Computed values

According to PBEsol on HSE06 geometries, Cu on Zn's site next to interstitial H in wurtzite ZnO in P63mc (charge +1, spin 1/2, about Cs symmetry, nucleus: Cu with 3 O at 1.84 to 1.90 Å and 1 H at 1.99 Å, part of the defect and with the most spin) has a net spin on the atom (in its Voronoi cell) of 0.496 electrons. According to harmonic transition-state theory on r²SCAN+rVV10//rev-vdW-DF2, the reaction NH₃* + O* → NH₂* + OH* on the Ir(111) surface (remark: the same calculation in rev-vdW-DF2 missed its lab check on barriers) has a log10 of the forward rate constant in s⁻¹ (200 °C, per site at unit coverages) of 1.8, a log10 of the forward rate constant in s⁻¹ (300 °C, per site at unit coverages) of 3.6, a log10 of the forward rate constant in s⁻¹ (400 °C, per site at unit coverages) of 4.9 and a log10 of the backward rate constant in s⁻¹ (300 °C, per site at unit coverages) of 9.1. According to r²SCAN+rVV10, a t-Hf₀.₅Zr₀.₅O₂ (101) slab in vacuum (P42/nmc, 3 cation layers) (indexed on a 3.6 × 3.6 × 5.2 Å cell, Hf and Zr in alternate planes, with 4 H2O taken up on each face per 45 Å² cell) (remark: not checked against measurements; it may have no barrier to the lower form; sensitive to the arrangement of H; only metastable) has a mean bond length of O bound to 3 cations (at the face with the lower vacuum level) of 2.08 Å, a mean Bader charge of O bound to 3 cations (at the face with the lower vacuum level) of -1.29 e, a mean bond length of O bound to 4 cations (at the face with the lower vacuum level) of 2.25 Å, a mean Bader charge of O bound to 4 cations (at the face with the lower vacuum level) of -1.33 e, a mean bond length of OH bound to 1 cation (at the face with the lower vacuum level) of 2.10 Å and a mean Bader charge of OH bound to 1 cation (at the face with the lower vacuum level) of -0.70 e. According to r²SCAN+rVV10, a Cl atom (in CH3Cl3MoO; bonded to Mo; accepting an H bond from O; one of 3 alike) of the adsorbed product of the step O-MoCl4* + MeOH → O-MoCl3(OMe)* + HCl (earlier: MoCl5 binds at O-H and loses Cl as HCl) on hydroxylated α-cristobalite SiO₂(101) (single silanols, 4.9 OH/nm²) (coverage 0.61 per nm²) (remark: the product may have lower forms) has a bond length Cl-Mo of 2.36 Å, a hydrogen-bond length from H to its acceptor (accepted from O) of 2.12 Å and a height above the adsorbate-free surface's top heavy atom of 1.4 Å. According to r²SCAN on r²SCAN+rVV10 geometries, an O atom (bonded to C and Si, and to Ru of the surface; one of 3 alike) of intact adsorbed Si(OEt)4 on pristine Ru(0001) (coverage 0.99 per nm²) (remark: the hole is probably overscreened in this small cell) has a Bader charge of O (with the core hole, counting its charge) of -0.83 e and an adsorbate's gain of Bader electrons with the core hole (which overstates the charge transfer) of 0.44. According to DFT-r2SCAN, a Zn atom (bonded to 4 O; 3.12 Å from the defect) at an O vacancy holding two H (charge 0; as two H on metals; the missing O was bonded to 2 In and 2 Zn; nearest metals In at 2.1 Å, Zn at 2.2 Å, Zn at 2.3 Å, In at 2.3 Å and Zn at 3.3 Å) in amorphous In-Zn oxide (In:Zn = 2:1) (remark: such values missed their lab check; a learned potential made the glass) has a quadrupole coupling C_Q of ⁶⁷Zn of -21.8 MHz and a field-gradient asymmetry η of 0.81. At the r²SCAN+rVV10 level, a 180° wall with an (100) wall plane in the polar o-phase (Pca2_1) of HfO₂ (with the tetragonal pattern kept and the polar layers in register) (remark: not checked against measurements) shows a wall energy of 276 mJ/m², a barrier for the whole wall to move one step (with oxygen crossing the cation plane) of 961.0 mJ/m², a change in polarization across the wall (with oxygen crossing the cation plane) of 136.1 μC/cm² and an expansion across the wall of 2 pm. According to PBEsol on rescaled r²SCAN geometries, a free-standing [100] NW (diameter 1.64 nm) of cubic CoSi₂ (cobalt disilicide) in Fm3̄m, no. 225 (90 atoms per repeat, as Co30Si60, 300 K, current along the wire) (remark: not checked against measurements; partly reconstructed from the ideal cut; the k-mesh may miscount a channel) has a ballistic conductance (Fermi level shifted by -0.2 eV) of 12.1 G₀, a ballistic conductance (Fermi level shifted by -0.1 eV) of 9.99 G₀, a ballistic conductance (Fermi level shifted by +0.1 eV) of 9.04 G₀ and a ballistic conductance (Fermi level shifted by +0.2 eV) of 7.61 G₀. According to harmonic transition-state theory on optB88-vdW//rev-vdW-DF2, the reaction of adsorbed Al(CH₃)₃ with adsorbed TiCl₄ to give adsorbed Al(CH₃)₃Cl and adsorbed TiCl₃ on Al-terminated γ-TiAl(110) (remark: the same calculation in rev-vdW-DF2 missed its lab check on barriers; only an estimate, as no saddle converged; further bonds break past the saddle) has a log10 of the forward rate constant in s⁻¹ (200 °C, per site at unit coverages) of -2.5, a log10 of the forward rate constant in s⁻¹ (300 °C, per site at unit coverages) of 0.0, a log10 of the forward rate constant in s⁻¹ (400 °C, per site at unit coverages) of 1.7 and a log10 of the backward rate constant in s⁻¹ (300 °C, per site at unit coverages) of 3.9. At the r²SCAN ΔSCF on r²SCAN+rVV10 geometries level, a surface Al atom (bonded to 5 O, and to F of the adsorbate; 0.9 Å below the adsorbate-free surface's top heavy atom) beside reacted PF5 (split into F4HOP (with OH from the slab, with no bond to the surface) and F (on Al)) on hydroxylated α-Al₂O₃(0001) surface with 15.3 bridging OH groups per nm² (coverage 0.73 per nm²) (remark: its lab check passed, but had no case like this; other products may be lower) shows a core-level Al 2p3/2 binding-energy shift (relative to the substrate's own line) of 0.15 eV, an initial-state part of the Al 2p3/2 shift (relative to the substrate's own line) of -0.11 eV and a final-state (screening) part of the Al 2p3/2 shift (relative to the substrate's own line) of 0.26 eV. At the LC-ωPBE-D3(BJ)/SMD//B3LYP-D4 level, the conversion of H₂O and GeH₂(OH)(GeH₃) to H₂ and GeH(OH)₂(GeH₃) in an aqueous medium (undissociated molecules at 1 mol/L in pure water, no explicit solvent) (remark: checked against only a few measurements) shows a Gibbs energy of reaction at 25 °C of -16.9 kJ/mol. At the r²SCAN-D4//PBE0-D3(BJ) level, the gas-phase reaction As(NHtBu)3 → As(NHtBu)2 + NHtBu (remark: not checked against measurements) shows a bond dissociation enthalpy at 298 K of 245.2 kJ/mol.